Simulation summary

rev-vdW-DF2 gives the band of the rock of CH3 bonded to Si (mixed with the antisymmetric Si-C stretch of CH3 bonded to Si; the 2nd highest in wavenumber of 3 such; 2 modes per cell) at the reacting site after the step Si-H* + SiMe3(NMe2) → Si-SiMe3* + HNMe2 on H/Si(110) at 1 ML coverage (one H atop each surface Si) (computational cell 1.3 nm² in area) (remark: not checked against measurements; the product may have lower forms) an infrared intensity per cell for polarization perpendicular to the surface of 0.1 km/mol.

r2SCAN+rVV10 gives the band of the torsion of CH3 bonded to C (mixed with the torsion of CH3 bonded to N; one mode per cell) at the reacting site after the step Hf(NEtMe)4 → Hf(NEtMe)3* + NEtMe* on β-Si3N4(0001) with no adsorbed species (computational cell 1.5 nm² in area) (remark: not checked against measurements; the product may have lower forms; less sure, as it couples to atoms that were held) an infrared intensity per cell for polarization perpendicular to the surface of 1.1 km/mol.

PBEsol predicts that the band of the rock of CH3 bonded to C (the 2nd highest in wavenumber of 4 such; 3 modes per cell) at the reacting site after the step Ge-H* + Hf(NEtMe)4 → Ge-Hf(NEtMe)3* + HNEtMe on hydrogen-terminated germanium (100)-(2×1) with one hydrogen atom at each end of every dimer (computational cell 1.3 nm² in area) (remark: not checked against measurements; the product may have lower forms; rough, from few k-points) has an in-plane infrared intensity I_x + I_y per cell of 100 km/mol.

rev-vdW-DF2 predicts that the band of the symmetric N-C stretch of CH3 bonded to N (mixed with the rock of CH3 bonded to N; 2 modes per cell) at the reacting site before the step O-Hf(C5H5)(NMe2)2* → O-HfH(C5H5)(NMe2)* + MeN=CH2 (earlier: HfCp(NMe2)3 binds at O-H and loses NMe2 as HNMe2) on SiO2(101) (α-cristobalite, 4.9 single silanols/nm²) (computational cell 1.6 nm² in area) (remark: not checked against measurements) has an infrared intensity per cell for polarization perpendicular to the surface of 21 km/mol.

PBEsol predicts that the band of the rock of CH3 bonded to Si (mixed with the antisymmetric Si-C stretch of CH3 bonded to Si; the 2nd highest in wavenumber of 3 such; 2 modes per cell) at the reacting site after the step SiMe3(NMe2) → SiMe3* + NMe2* on clean (-111) surface of HfO2 in the monoclinic phase (computational cell 1.3 nm² in area) (remark: not checked against measurements; the product may have lower forms; rough, from few k-points) has an in-plane infrared intensity I_x + I_y per cell of 88 km/mol.

rev-vdW-DF2 gives the band of the Si-H stretch of SiH bonded to Ge and two Si (mixed with the Si-H stretch of SiH bonded to two Ge and Si; one mode per cell) on H-passivated Si0.5Ge0.5(100)-2×1 surface with one H atom per dimer atom (computational cell 1.2 nm² in area) (remark: not checked against measurements; one random arrangement of the alloy) an infrared intensity per cell for polarization perpendicular to the surface of 3.6 km/mol.